gaseous RuMeF3, name: trifluoro(methyl)ruthenium | CCSD(T)//ωB97X-D3(BJ) (remark: not checked against measurements; a ground state's spin is unsure; lacks the spin-orbit correction) | adiabatic ionization energy (the cation is rearranged): 9.98 eV
the reaction WOF* → WF* + O* on Si-terminated tetragonal WSi2(112) | harmonic transition-state theory on rev-vdW-DF2 (remark: this method missed its lab check on barriers; the surface itself rearranges) | log10 of the backward rate constant in s⁻¹ (300 °C, per site at unit coverages): 2.7
elementary step Ti(NH₃)I₄* → TiI₄* + NH₃* on TiN(100) with mixed N/Ti termination | optB88-vdW//rev-vdW-DF2 (remark: the same calculation in rev-vdW-DF2 missed its lab check; no saddle, and the path may rise further; the top lies below the separated reactants or products) | energy of the proposed path's top above the adsorbed reactant: 0.63 eV
O vacancy in an W(110)–a-SiO₂–W(110) sandwich containing 1.8 surplus O atoms per nm², 3.9 Å from the electrode's outer plane at interface 1, in the amorphous SiO2, at a site bonded to 2 Si, 8.8×10¹³ per cm² | LAK (remark: one site in one model; only its sign was checked against measurements) | shift of the electron barrier (positive if the effective work function rises): -0.07 eV
dissociation of adsorbed CH₃CH₂I into adsorbed C₂H₅ and I on Mo(110) | RPBE//rev-vdW-DF2 | activation barrier from the adsorbed reactant: 0.31 eV | energy of the transition state relative to the gas-phase reactant: -0.24 eV
amorphous phase of In-Ga-Zn-O with 10:1:1 cation stoichiometry, Zn atom (bonded to 4 O at 1.90 to 2.01 Å), defect-free, quenched sample 1 | r²SCAN with semicore states (remark: such values missed their lab check; a learned potential made the glass; the sign means little, as η is near 1) | quadrupole coupling C_Q of ⁶⁷Zn: 18.1 MHz
substitutional N at the O site in a-InGaZnO with In:Ga:Zn = 3:1:2, at an O site originally bonded to Ga at 1.80 Å, In at 2.07 Å, In at 2.24 Å | DFT-HSE06 (remark: a learned potential made the glass; not checked against measurements, and a related check on crystals missed; the RPA puts such levels lower in energy; one site in one model) | transition level below conduction band (+1/-1): 0.31 eV
rocksalt hafnium(III) nitride (space group Fm3̄m) | r²SCAN + Boltzmann transport with electron-phonon scattering (remark: this method missed its lab check) | phonon-limited resistivity at 295 K: 15.3 μΩ cm | electron mean free path at 295 K, as ρλ over the phonon-limited resistivity: 4.29 nm
tetragonal (P42/nmc) ZrO2 with Ce on 6.25% of the cation sites, clamped to the polar phase's (111) plane at -3% biaxial strain, in its own lowest orientation, one quasi-random Zr30Ce2O64 cell | r²SCAN+rVV10 (remark: not checked against measurements; the tetragonal cell is distorted, and is tetragonal only on average) | shortest edge of the pseudocubic cell: 5.140 Å | middle edge of the pseudocubic cell: 5.156 Å | longest edge of the pseudocubic cell: 5.310 Å
the aqueous cleavage of the Si-O bond of Si-OH at a corner of the cube Si8O12, whose other corners bear H (a cluster model of SiO2) by HF with H3O⁺, 3 further explicit waters, etchant at 1 mol/L, its parts already together, associative path | r²SCAN-D4/SMD//B3LYP-D4 (remark: this method missed its lab check) | Gibbs energy of the reactant complex relative to the separated reactants (25 °C): 25.8 kJ/mol | Gibbs energy of the first transition state relative to the separated reactants (Si-F forms and 2 H transfers, 25 °C): 69.2 kJ/mol | Gibbs energy of the first intermediate relative to the separated reactants (adduct, 25 °C): 42.3 kJ/mol | Gibbs energy of the second intermediate relative to the separated reactants (adduct, 25 °C): 30.1 kJ/mol | Gibbs energy of the third transition state relative to the separated reactants (Si-O breaks, 25 °C): 61.4 kJ/mol | Gibbs energy of the product complex relative to the separated reactants (25 °C): 14.9 kJ/mol
Si2Cl6 adsorbed on bare bixbyite Y2O3(111), coverage 0.52 per nm², reacted: split into Si2Cl4 (on O) and 2 × Cl (on Y), 2 Si-Cl bonds opened | RPBE-D3//r²SCAN+rVV10 (remark: not checked against measurements; other products may be lower) | reactive adsorption energy from the gas (negative if exothermic): -6.30 eV
MoSi₂(112) surface reaction cyclo[CH(SiCl₃)CHCHCHCH]* → cyclo[CH(SiCl₂)CHCHCHCH]* + Cl* (tetragonal crystal structure, silicon termination) | harmonic transition-state theory on optB88-vdW//rev-vdW-DF2 (remark: the same calculation in rev-vdW-DF2 missed its lab check on barriers) | log10 of the forward rate constant in s⁻¹ (200 °C): -2.5 | log10 of the forward rate constant in s⁻¹ (300 °C): 0.5 | log10 of the forward rate constant in s⁻¹ (400 °C): 2.6 | log10 of the reaction probability per collision from the gas (300 °C): -1.8
monoclinic Hf₀.₅Zr₀.₅O₂ of space group P21/c doped with Y (12.5% of cation sites) and Ce (6.25% of cation sites), compensated by vacancies on 3.12% of O sites, stress-free, one quasi-random Hf13Zr13Y4Ce2O62 cell | HSE06 on r²SCAN+rVV10 geometries (remark: not checked against measurements; the polar phase is strongly distorted; a more distorted form of the stress-free polar phase is lower; the monoclinic phase is strongly distorted) | energy relative to the polar Pca21 phase: -25.0 meV per formula unit
the gas-phase reaction BMe2(OEt) → BHMe2 + MeCHO | r²SCAN-D4//PBE0-D3(BJ) (remark: not checked against measurements) | activation enthalpy at 298 K (one step): 212.3 kJ/mol
model SiOCH: methylated a-SiO₂, 2.8 Si-CH₃ nm⁻², 1.4 OH nm⁻², reaction O-[C4H12NSi]* + Ru(EtCp)(dmpd) → O-Ru(EtCp)* + [C4H12NSi]dmpd (Ru(EtCp)(dmpd) = (2,4-dimethylpentadienyl)(ethylcyclopentadienyl)ruthenium) at a full inhibitor layer of bis(dimethylamino)dimethylsilane (bound by SiMe2(NMe2)2 + H* → SiC4H12N* + C2H7N; 0.7 per nm²), 1.45 nm² cell | r²SCAN+rVV10 (remark: not checked against measurements; a higher saddle may lie on the way; one patch of a glass that a learned potential made; the slab may have a lower form) | transition-state energy (relative to the separated reactants): 2.58 eV | activation barrier (from the adsorbed state): 3.31 eV
(2×2)-O/Ru(0001) (1/4 ML O, hcp) with an additional 4.0 F nm⁻² adsorbed, 1.01 nm² cell | rev-vdW-DF2//r²SCAN+rVV10 (remark: r2SCAN+rVV10 missed its lab check on level shifts) | work function: 6.82 eV | change in work function from the unmodified surface: 1.37 eV
SiH₃ adsorbed on the bare (110) facet of W, coverage 0.88 per nm², intact | rev-vdW-DF2 (remark: the same calculation in r2SCAN+rVV10 missed its lab check; partly dissociated, with a bond stretched by over 18%) | adsorption energy (negative if bound): -3.99 eV
polar o-ZrO₂ with 3.12% of the cations replaced by Sr and 1.56% of the O sites left vacant as compensation, (111) film at +2% biaxial strain, one quasi-random Zr31SrO63 cell | DFT (LDA) (remark: not checked against measurements) | computed band gap (counting any defect levels): 3.49 eV
t-phase ZrO₂ (P42/nmc) with 3.12% Ni (cation-site basis) and 1.56% compensating O vacancies (O-site basis), stress-free, one quasi-random Zr31NiO63 cell | DFT (LDA) (remark: not checked against measurements) | mean optical permittivity: 5.65
slab model of the monoclinic Hf₀.₅Zr₀.₅O₂ (1̄11) surface (P21/c, free-standing, 6 cation layers), Hf and Zr in alternate planes, bare, doped with 1 Sr for Hf and 1 O vacancy per 44 Å² cell, dopants in the middle layers | r²SCAN+rVV10 (remark: not checked against measurements) | mean effective coordination number of Sr: 6.3 | mean bond length of Sr: 2.439 Å | mean Bader charge of Sr: 1.60 e | shortest distance from Sr to O vacancy: 1.65 Å | mean change in the bond vectors far from the dopants: 0.05 Å
a free-standing (-111) film of 5 cation layers cut from monoclinic (P21/c) Hf0.5Zr0.5O2, Hf and Zr in alternate planes, with 1 HF taken up on each face per 44 Å² cell | r²SCAN+rVV10 (remark: not checked against measurements; sensitive to the arrangement of H) | magnitude of the difference between its faces' vacuum levels: 0.08 eV | change in ionisation energy from the bare film (from the bulk band edge, mean of both faces): -0.42 eV
amorphous Ga₂O₃, O atom (bonded to 3 Ga; 2.69 Å from the defect) at interstitial H (charge -1; as a hydroxyl; nearest metals Ga at 2.4 Å, Ga at 2.7 Å, Ga at 2.8 Å, Ga at 2.9 Å and Ga at 3.1 Å) | DFT-r2SCAN (remark: such values missed their lab check; a learned potential made the glass; metals trap two of the electrons, and in HSE06 such forms are almost never as stable as charge +1) | quadrupole coupling C_Q of ¹⁷O: 5.01 MHz | field-gradient asymmetry η: 0.44
interstitial O at the 180° domain wall on (010) in polar orthorhombic (Pca21) HfO2, with the tetragonal pattern reversed and the polar layers in register, which is locally Pbca, charge -2, defect at (0, 0, 0.5) of the non-polar parent's cell, one defect per 53 Å² of wall, wall moving with oxygen crossing the cation plane | HSE06 on r²SCAN+rVV10 geometries (remark: not checked against measurements) | barrier for the same area of wall without the defect: 0.930 eV
anosovite-type tritantalum pentanitride, Br-for-N substitution (Br_N), on the 8f site with 3 Ta neighbours at a mean 2.01 Å, with chemical potentials relative to the elements of -1.08 eV for Br and -1.02 eV for N | r²SCAN with HSE06 band edges + a hydrogenic model with r²SCAN's band mass (remark: not converged with the cell's size; not checked against measurements) | formation energy with Fermi level at valence band top (charge +1): 1.21 eV | formation energy with Fermi level at valence band top (charge 0): 3.48 eV